AlTa₂Zr₃C₂ (space group P3m1, trigonal) by TM → DOS near E_F (about ±0.4 eV) 0.635 states/eV per atom
(100)-oriented SnNi₂Ti₂ surface (space group P4₂/mnm, tetragonal), 13.5 Å film by HSE06 → work function Φ 3.7 eV
Pd7Al3 (space group C2/m) by MACE-MPA-0 (machine-learned potential) → Hill-averaged shear modulus G_H 57.14 GPa, polycrystalline Young's modulus (Hill) 152.4 GPa, Poisson's ratio (Hill) 0.333, polycrystalline longitudinal sound velocity 4.979 km/s, isotropic aggregate V_S 2.489 km/s, θ_D from the mean sound velocity 338.1 K
Mo₃WS₄Te₄ (space group Cm, monoclinic), neutral Te vacancy (site 1 of 4), 24-atom cell by r²SCAN+rVV10 → avg. 1NN radial relaxation around the defect (+ outward, − inward) -0.048 Å, largest displacement of a host atom 0.113 Å
MoW₃SeTe₇ (space group P3m1, trigonal) by r²SCAN+rVV10 → calculated widest band gap in the vicinity of the Fermi level 0.648 eV, calculated energy gap between occupied and unoccupied states 0.648 eV
B2 AlNi (space group Pm3̄m, cubic), substitutional Si on the Ni site, 1 in 16 by PBEsol → DOS near E_F (about ±0.4 eV) 0.372 states/eV per atom
Al₅InAs₆ (space group C2, monoclinic), substitutional Mg on the In site, 1 in 4 by r2SCAN → calculated widest band gap in the vicinity of the Fermi level 1.784 eV, calculated energy gap between occupied and unoccupied states 0.000 eV
PdRuZr₂ (space group P4/mmm, tetragonal), neutral Zr-on-Pd antisite defect, 32-atom cell, from the pure elements by PBEsol → formation energy 1.7 eV